Simulation summary

r2SCAN+rVV10 predicts that rhombohedral Y2C(0001) on top of cubic NiMnSb(111) has a W_sep of 2.54 J m-2, a minimum atom–atom distance between film and substrate of 2.88 angstrom and a ΔΦ (Y2C relative to NiMnSb) of 0.200 eV.